Computed values

Formula, Space group, System, Functional, Result, expt.
CdBaSe2, Pnma, -, r2SCAN+rVV10, D_calc 5.73 g/cm3; signed distance to the hull of all other phases (positive above) 22 meV per atom; cohesive energy of the solid 3.80 eV per atom, -
AlCo3Mn2, Cmmm, (100) surface, r2SCAN meta-GGA, specific surface energy 2.4 J/m2, -
Ti3InN2, P6_3/mmc, -, r2SCAN meta-GGA, minimum plasma energy ħω_p over all directions 2.61 eV; free-carrier plasma frequency along the direction where it is highest 2.91 eV; Drude plasma frequency for E ∥ a 2.91 eV; intraband plasma frequency for b-axis polarisation 2.91 eV; Drude plasma frequency for E ∥ c 2.61 eV; rms Fermi velocity 2.64 10⁵ m/s, -
B2 RuSc, Pm-3m, -, r2SCAN meta-GGA, "minimum over directions of the r2SCAN phonon-limited resistivity ρ at 300 K 6.64 μΩ-cm; ratio of the largest to the smallest principal resistivity calculated with r2SCAN 1.00; r2SCAN electron-phonon resistivity at 77 K in the Ziman approximation 0.98 μΩ-cm; temperature coefficient of resistivity (TCR) due to electron-phonon scattering at 300 K, calculated with r2SCAN 0.365 % per K; Drude transport lifetime τ_tr at T = 300 K 12.77 fs; intraband plasma energy at the r2SCAN level 7.60 eV", -
MgN6, Fddd, -, "r2SCAN with independent particles and HSE06's gap, at 589 nm", birefringence at 589 nm (if below the direct band gap) 0.634; real part of the refractive index at 589 nm (provided the direct gap exceeds the photon energy) 1.63, -
Cd5Te4S, R3m, -, Boltzmann equation in r2SCAN+rVV10, "κ_L,max/κ_L,min at 300 K (r2SCAN, BTE) 1.11; lattice thermal conductivity along the least conductive direction at 300 K (BTE, r2SCAN) 2.91 W/mK; mean phonon Γ/ω (r2SCAN+vdW, 300 K) 3.3 %; orientation-averaged phonon thermal conductivity at 300 K from r²SCAN Boltzmann transport calculations 3.13 W/mK", -
La5As4Br, I4/m, -, isotropic Eliashberg theory in r2SCAN, isotropic Eliashberg T_c 0.0 K, -
Ga2InNd2, P4/mbm, -, r2SCAN+rVV10, avg. imaginary dielectric constant from band-to-band transitions (800–2500 nm) 32.2; ⟨σ_abs⟩/V over the 700–1350 nm band for a small sphere in H₂O 5.1 μm² per μm³; ⟨σ_abs⟩/V over the 400–700 nm band for a small sphere in H₂O 13.4 μm² per μm³, -
SnTi2O6, P-42_1m, -, r2SCANh, net magnetization 0.0 μB per atom, -
Mo3Gd2O12, C2/c, -, r2SCAN+U+rVV10, min. optical phonon freq. 47 cm^-1, -
calcite CaCO3, R-3c, -, r2SCAN meta-GGA, shear modulus μ 34 GPa; Young's modulus 89 GPa, "shear modulus = 32 GPa (calcite), Young's modulus = 88.3 GPa (polycrystal, 298 K, pressed powder compact, extrapolated to zero porosity, four-point beam flexure)"
NiSeO4, Cmcm, -, HSE06 hybrid DFT, computed band-gap energy 4.4 eV, -
NiTeO3, Pnma, -, r2SCANh, formation energy -1.2 eV per atom, -
spinel In2ZnO4, -, -, r2SCAN0, computed lowest direct bandgap 4.19 eV; D_calc 6.85 g/cm3; signed distance to the hull of all other phases (positive above) 31 meV per atom, -
NiO, Fm-3m, -, HSE06 hybrid DFT, formation energy -1.5 eV per atom, formation enthalpy = -1.26 eV/atom (298 K)
elpasolite HoNaCs2Cl6, -, -, "derived from HSE06, and from the Bethe-Salpeter equation (on r2SCAN's bands, from G0W0's gap), with any spin-orbit correction", "optical gap (first bright exciton, SOC-corrected) 7.18 eV", -